- amorphous ZrF4, reaction ZrI2* + 2 F* → Zr vacancy + ZrF2I2(g) at a top Zr atom (originally bonded to 6 F), 1.39 nm² cell: ωB97M-V//r²SCAN+rVV10 (remark: not checked against measurements; one site of one small amorphous model) desorption energy of the etching product 2.50 eV